First-principles data

clean β-Si<sub>3</sub>N<sub>4</sub>(0001) surface, C atom (bonded to H, 2 C and Co; one of 5 alike) of intact adsorbed CoCp(CO)2, adsorbed at an areal density of 0.67/nm² / PBEsol ΔSCF on r²SCAN+rVV10 geometries (remark: its lab check passed, but had no case like this; the surface is metastable, as it has a lower form) / C 1s BE (vs. E<sub>vac</sub> of the adsorbate-free surface, one-point calibration to experiment) 290.45 eV
hydroxylated β-Ga2O3(010), with 5.8 terminal OH and 5.8 bridging OH per nm², C atom (in C9H21O3Ti; bonded to 3 H and C; one of 6 alike) of the adsorbed product of the step O-H* + Ti(OiPr)4 → O-Ti(OiPr)3* + iPrOH, coverage 0.73 per nm² / r²SCAN ΔSCF on r²SCAN+rVV10 geometries (remark: its lab check passed, but had no case like this; the product may have lower forms) / C 1s BE (vs. E<sub>vac</sub> of the adsorbate-free surface, one-point calibration to experiment) 289.85 eV
bare rutile SnO2(110), C atom (in C5HF6O2; bonded to 3 F and C; one of 2 alike) of reacted hexafluoroacetylacetone (enol) (split into C5HF6O2 (on Sn) and H (on O)), coverage 0.78 per nm² / r²SCAN ΔSCF on r²SCAN+rVV10 geometries (remark: its lab check passed, but had no case like this; other products may be lower) / C 1s BE (vs. E<sub>vac</sub> of the adsorbate-free surface, one-point calibration to experiment) 298.01 eV
bare TiN(100), C atom (in C2H5; bonded to 2 H and C, and to Ti of the surface) of the adsorbed product of the step ZnEt2 → ZnEt* + Et*, coverage 0.86 per nm² / PBEsol ΔSCF on r²SCAN+rVV10 geometries (remark: its lab check passed, but had no case like this; the product may have lower forms) / E<sub>B</sub>(C 1s) (E<sub>F</sub> = 0, calibrated to one experimental line) 283.25 eV
amorphous Al<sub>2</sub>O<sub>3</sub> with 7.2 F atoms/nm², C atom (bonded to H, O and 2 C) of intact adsorbed AlMe2(OiPr), adsorbed at an areal density of 0.90/nm² / PBEsol ΔSCF on r²SCAN+rVV10 geometries (remark: its lab check passed, but had no case like this; one small patch, and a learned potential made the glass; the surface is metastable, as it has a lower form; a bond of the surface opens) / C 1s BE (vs. E<sub>vac</sub> of the adsorbate-free surface, one-point calibration to experiment) 292.70 eV
OH-terminated m-ZrO<sub>2</sub>(-111) (4.5 bridging OH nm⁻²), C atom (bonded to 3 H and O) of intact adsorbed Hf(MeCp)2Me(OMe), adsorbed at an areal density of 0.75/nm² / HSE06 ΔSCF on r²SCAN+rVV10 geometries (remark: its lab check passed, but had no case like this) / C 1s BE (vs. E<sub>vac</sub> of the adsorbate-free surface, one-point calibration to experiment) 290.76 eV
adsorbate-free Ir(111), C atom (in C2H5; bonded to 2 H and C, and to Ir of the surface; one of 2 alike) of reacted GaEt3 (split into C2H5Ga (on Ir) and 2 × C2H5 (on Ir)), adsorbed at an areal density of 0.98/nm² / PBEsol ΔSCF on r²SCAN+rVV10 geometries (remark: its lab check passed, but had no case like this; other products may be lower) / E<sub>B</sub>(C 1s) (E<sub>F</sub> = 0, calibrated to one experimental line) 283.11 eV
(001)-oriented anatase TiO<sub>2</sub> after surface hydroxylation (4.7 × 10¹⁴ terminal OH groups/cm²), C atom (in C5H5Mg; bonded to H, 2 C and Mg; one of 5 alike) of the adsorbed product of the step O-H* + MgCp2 → O-Mg(C5H5)* + CpH, adsorbed at an areal density of 0.78/nm² / r²SCAN ΔSCF on r²SCAN+rVV10 geometries (remark: its lab check passed, but had no case like this; the real surface's full reconstruction is left out; the product may have lower forms) / C 1s BE (vs. E<sub>vac</sub> of the adsorbate-free surface, one-point calibration to experiment) 288.68 eV
OH-terminated m-HfO<sub>2</sub>(001) (7.6 bridging OH nm⁻²), C atom (in C11H24HfN3; bonded to 3 H and N; C-N 1.46 Å; one of 4 alike) of reacted HfCp(NMe2)3 (turned into C11H24HfN3 (with H from the slab, on Hf and O)), adsorbed at an areal density of 0.95/nm² / HSE06 ΔSCF on r²SCAN+rVV10 geometries (remark: its lab check passed, but had no case like this; other products may be lower) / C 1s BE (vs. E<sub>vac</sub> of the adsorbate-free surface, one-point calibration to experiment) 291.07 eV
(2×2) phase of fcc-site O on Pt(111) at 1/4 ML coverage, C atom (in CO; bonded to O, and to Pt of the surface) of the adsorbed product of the step Ru(dmbd)(CO)3 → Ru(dmbd)(CO)2* + CO* (dmbd = 2,3-dimethylbutadiene), adsorbed at an areal density of 0.94/nm² / RPBE ΔSCF on r²SCAN+rVV10 geometries (remark: its lab check passed, but had no case like this; the program warned about the relaxation's electronic state; the product may have lower forms) / E<sub>B</sub>(C 1s) (E<sub>F</sub> = 0, calibrated to one experimental line) 286.46 eV
clean Cu<sub>2</sub>O(111) surface, C atom (in C2F3O2; bonded to 2 O and C) of reacted CF3COOH (split into C2F3O2 (on Cu) and H (on O)), adsorbed at an areal density of 0.81/nm² / PBEsol ΔSCF on r²SCAN+rVV10 geometries (remark: its lab check passed, but had no case like this; another termination may be more stable; the surface is metastable, as it has a lower form; includes a rearrangement of the slab; other products may be lower; less sure, as electrons probably drifted into a level that the hole pulls down) / C 1s BE (vs. E<sub>vac</sub> of the adsorbate-free surface, one-point calibration to experiment) 292.94 eV
low-cristobalite SiO<sub>2</sub> (101) facet terminated by single silanols at 4.9/nm², C atom (in C13H17O4Zr; bonded to 3 C and Zr) of the adsorbed product of the step O-Zr(MeCp)2(OMe)* + O3 → O-Zr(MeCp)(OMe)(MeCpO3)* (earlier: Zr(MeCp)2Me(OMe) binds at O-H and loses Me as CH4), adsorbed at an areal density of 0.61/nm² / PBEsol ΔSCF on r²SCAN+rVV10 geometries (remark: its lab check passed, but had no case like this; the product may have lower forms) / C 1s BE (vs. E<sub>vac</sub> of the adsorbate-free surface, one-point calibration to experiment) 290.94 eV
adsorbate-free Ru(0001), C atom (bonded to 3 H and C; C-C 1.51 Å) of intact adsorbed (3-aminopropyl)triethoxysilane, adsorbed at an areal density of 0.63/nm² / RPBE ΔSCF on r²SCAN+rVV10 geometries (remark: its lab check passed, but had no case like this; a charge-transfer final state, so the main line may lie higher) / E<sub>B</sub>(C 1s) (E<sub>F</sub> = 0, calibrated to one experimental line) 286.45 eV
clean cubic TaN(100) in a distorted geometry, C atom (bonded to 3 H and C; one of 3 alike) of intact adsorbed AlEt3, adsorbed at an areal density of 0.65/nm² / r²SCAN ΔSCF on r²SCAN+rVV10 geometries (remark: its lab check passed, but had no case like this; the thin slab distorts; the surface is metastable, as it has a lower form; the slab is probably too thin, so it may be 0.4 eV off) / E<sub>B</sub>(C 1s) (E<sub>F</sub> = 0, calibrated to one experimental line) 285.64 eV
amorphous Ta<sub>2</sub>O<sub>5</sub> surface at a coverage of 4.7 OH per nm², C atom (in C6H17HfN2O; bonded to 3 H and N; one of 2 alike) of the adsorbed product of the step O-Hf(NEtMe)3* + H2O → O-Hf(NEtMe)2(OH)* + HNEtMe (earlier: Hf(NEtMe)4 binds at O-H and loses NEtMe as HNEtMe), adsorbed at an areal density of 0.79/nm² / r²SCAN ΔSCF on r²SCAN+rVV10 geometries (remark: its lab check passed, but had no case like this; one small patch, and a learned potential made the glass; the surface is metastable, as it has a lower form; the product may have lower forms) / C 1s BE (vs. E<sub>vac</sub> of the adsorbate-free surface, one-point calibration to experiment) 290.05 eV
clean Ge(100)-p(2×2) surface with asymmetric dimers, C atom (in C8H13Pt; bonded to H, 2 C and Pt; one of 4 alike) of reacted Pt(MeCp)Me3 (split into C8H13Pt (on Ge) and CH3 (on Ge)), adsorbed at an areal density of 0.78/nm² / r²SCAN ΔSCF on r²SCAN+rVV10 geometries (remark: its lab check passed, but had no case like this; other products may be lower) / C 1s BE (vs. E<sub>vac</sub> of the adsorbate-free surface, one-point calibration to experiment) 289.38 eV
bare (100) face of diamond, reconstructed 2×1 with symmetric dimers, surface C atom (bonded to 3 C, and to Hf of the adsorbate; 0.1 Å above the adsorbate-free surface's top heavy atom) beside reacted Hf(NMe2)4 (split into C8H23HfN4 (on C) and H (on C)), adsorbed at an areal density of 0.99/nm² / r²SCAN ΔSCF on r²SCAN+rVV10 geometries (remark: its lab check passed, but had no case like this; other products may be lower) / C 1s BE (vs. E<sub>vac</sub> of the adsorbate-free surface, one-point calibration to experiment) 288.82 eV / E<sub>B</sub>(C 1s) − E<sub>B</sub>(substrate C 1s) -2.13 eV / C 1s CLS in the initial-state approximation, relative to the substrate peak -1.83 eV / final-state component of the C 1s CLS (referenced to the substrate line) -0.30 eV
adsorbate-free Co(0001), C atom (bonded to H, 2 C and Pt, and to Co of the surface; one of 2 alike) of intact adsorbed Pt(MeCp)Me3, adsorbed at an areal density of 1.19/nm² / RPBE ΔSCF on r²SCAN+rVV10 geometries (remark: its lab check passed, but had no case like this; at best metastable, as a reacted form is lower) / E<sub>B</sub>(C 1s) (E<sub>F</sub> = 0, calibrated to one experimental line) 284.54 eV
adsorbate-free Mo(110), C atom (in C14H20HfO; bonded to 3 H and Hf, and to 2 Mo of the surface) of reacted Hf(MeCp)2Me(OMe) (rearranged), adsorbed at an areal density of 0.65/nm² / r²SCAN ΔSCF on r²SCAN+rVV10 geometries (remark: its lab check passed, but had no case like this; other products may be lower) / E<sub>B</sub>(C 1s) (E<sub>F</sub> = 0, calibrated to one experimental line) 283.89 eV
bare zinc-blende ZnS(110), C atom (bonded to H and 2 C; one of 5 alike) of intact adsorbed aniline, adsorbed at an areal density of 0.82/nm² / PBEsol ΔSCF on r²SCAN+rVV10 geometries (remark: its lab check passed, but had no case like this) / C 1s BE (vs. E<sub>vac</sub> of the adsorbate-free surface, one-point calibration to experiment) 290.16 eV
adsorbate-free 4H-SiC(11-20) surface, surface C atom (bonded to 3 Si, and to B of the adsorbate; 0.1 Å above the adsorbate-free surface's top heavy atom) beside reacted BCl3 (split into BCl2 (on C and Si) and Cl (on Si)), adsorbed at an areal density of 0.93/nm² / PBEsol ΔSCF on r²SCAN+rVV10 geometries (remark: its lab check passed, but had no case like this; other products may be lower) / C 1s BE (vs. E<sub>vac</sub> of the adsorbate-free surface, one-point calibration to experiment) 289.05 eV / E<sub>B</sub>(C 1s) − E<sub>B</sub>(substrate C 1s) 0.95 eV
2×1-reconstructed Si(100) slab with both atoms of every dimer singly F-terminated, C atom (in C4H10Al; bonded to 3 H and C; one of 2 alike) of reacted AlEt3 (split into C4H10AlF (with F from the slab, on F) and C2H5 (on Si)), adsorbed at an areal density of 0.85/nm² / PBEsol ΔSCF on r²SCAN+rVV10 geometries (remark: its lab check passed, but had no case like this; other products may be lower) / C 1s BE (vs. E<sub>vac</sub> of the adsorbate-free surface, one-point calibration to experiment) 290.06 eV
clean NiSi(010) surface (indexed in Pnma with b as the shortest axis), C atom (bonded to H, 2 C and Co, and to Si of the surface) of intact adsorbed CoCp(CO)2, adsorbed at an areal density of 0.89/nm² / RPBE ΔSCF on r²SCAN+rVV10 geometries (remark: its lab check passed, but had no case like this; the thin slab distorts; the surface is metastable, as it has a lower form; partly dissociated, with a bond stretched by over 18%) / E<sub>B</sub>(C 1s) (E<sub>F</sub> = 0, calibrated to one experimental line) 283.97 eV
adsorbate-free W(110), C atom (in C4O4W; bonded to O and W, and to 3 W of the surface; one of 2 alike) of the adsorbed product of the step W(CO)5* → W(CO)4* + CO* (earlier: W(CO)6 dissociates at its bond to CO), adsorbed at an areal density of 0.88/nm² / PBEsol ΔSCF on r²SCAN+rVV10 geometries (remark: its lab check passed, but had no case like this; the product may have lower forms) / E<sub>B</sub>(C 1s) (E<sub>F</sub> = 0, calibrated to one experimental line) 284.59 eV
adsorbate-free Pd(111), C atom (in C5MoO5; bonded to O, and to 3 Pd of the surface) of reacted Mo(CO)6 (split into C5MoO5 (on Pd) and CO (on Pd)), adsorbed at an areal density of 0.95/nm² / r²SCAN ΔSCF on r²SCAN+rVV10 geometries (remark: its lab check passed, but had no case like this; other products may be lower) / E<sub>B</sub>(C 1s) (E<sub>F</sub> = 0, calibrated to one experimental line) 285.58 eV
amorphous InGaZnO<sub>4</sub> surface at a coverage of 6.9 OH per nm², C atom (in C4H13N2OSn; bonded to 3 H and N; C-N 1.46 Å; one of 2 alike) of the adsorbed product of the step O-Sn(NMe2)3* + H2O → O-Sn(NMe2)2(OH)* + HNMe2 (earlier: Sn(NMe2)4 binds at O-H and loses NMe2 as HNMe2), adsorbed at an areal density of 0.86/nm² / r²SCAN ΔSCF on r²SCAN+rVV10 geometries (remark: its lab check passed, but had no case like this; one small patch, and a learned potential made the glass; the surface is metastable, as it has a lower form; the product may have lower forms) / C 1s BE (vs. E<sub>vac</sub> of the adsorbate-free surface, one-point calibration to experiment) 289.64 eV
bare Cu(111), C atom (in C2H5N; bonded to 2 H and N) of the adsorbed product of the step NMe2* → MeN=CH2* + H* (earlier: NMe2 is adsorbed alone), coverage 1.14 per nm² / RPBE ΔSCF on r²SCAN+rVV10 geometries (remark: its lab check passed, but had no case like this; the product may have lower forms) / E<sub>B</sub>(C 1s) (E<sub>F</sub> = 0, calibrated to one experimental line) 284.89 eV
bare (111) surface of cubic bixbyite Y<sub>2</sub>O<sub>3</sub>, C atom (in C3H9Si; bonded to 3 H and Si; one of 2 alike) of reacted SiMe3Cl (split into C3H9Si (on O and Y) and Cl (on Y)), adsorbed at an areal density of 0.52/nm² / HSE06 ΔSCF on r²SCAN+rVV10 geometries (remark: its lab check passed, but had no case like this; other products may be lower) / C 1s BE (vs. E<sub>vac</sub> of the adsorbate-free surface, one-point calibration to experiment) 288.93 eV
hydroxylated ZnO(10-10) surface of wurtzite with 3.0 terminal OH, 3.0 bridging OH and 3.0 H<sub>2</sub>O molecules per nm², C atom (in C5H5Mg; bonded to H, 2 C and Mg; one of 5 alike) of the adsorbed product of the step O-H* + MgCp2 → O-Mg(C5H5)* + CpH, adsorbed at an areal density of 0.75/nm² / HSE06 ΔSCF on r²SCAN+rVV10 geometries (remark: its lab check passed, but had no case like this; the product may have lower forms) / C 1s BE (vs. E<sub>vac</sub> of the adsorbate-free surface, one-point calibration to experiment) 288.36 eV
AlN(10-10) with coadsorbed OH and H, one on each first-layer Al and N atom, respectively, C atom (in C6H18N3Ti; bonded to 3 H and N; one of 6 alike) of the adsorbed product of the step O-H* + Ti(NMe2)4 → O-Ti(NMe2)3* + HNMe2, adsorbed at an areal density of 1.08/nm² / PBEsol ΔSCF on r²SCAN+rVV10 geometries (remark: its lab check passed, but had no case like this; the surface is metastable, as it has a lower form; the product may have lower forms) / C 1s BE (vs. E<sub>vac</sub> of the adsorbate-free surface, one-point calibration to experiment) 290.57 eV